First-principles data

| crystal | symmetry | functional | remark | mixing energy relative to Hg₂Zn₃S₂Te₃ and Hg₂Mg₃S₂Te₃ in the Cm structure [meV per atom] |
|---|---|---|---|---|
| Hg2MgZn2S2Te3 | Pm | r2SCAN | doubtful: it includes the strain energy of another functional's geometry | -7.460 |